We ran ωB97X-D3(BJ) on gaseous SiMe(NH2)2⁻ (singlet, anion of: diamido(methyl)silicon) and found that its Si–C separation is 1.937 angstrom, its central atom–ligand distance d(Si–N) is 1.826 angstrom, its ∠C–Si–N is 95 degrees and its N-Si-N bond angle is 106 degrees.
When Sb_Ga in zinc-blende GaAs (charge 0, atom: As with 3 Ga at 2.47 Å and 1 Sb at 2.69 Å, 2.7 Å from the defect) is calculated with r2SCAN, the ground-state partial charge on arsenic from Bader analysis is -0.62 e and the defect-induced change in the Bader charge on arsenic is 0.05 e.
When gaseous C7H7 (SMILES C1=CC2C=C[C]1C2) is calculated with ωB97M-V//ωB97X-D3(BJ) (remark: not checked against measurements), the IP_ad is 7.17 eV.
When gaseous Te(SH) (name: (sulfanyl)tellurium) is calculated with PBE0-D3(BJ)//ωB97X-D3(BJ) (remark: not checked against measurements; a ground state's spin is unsure), the IP_ad is 8.50 eV.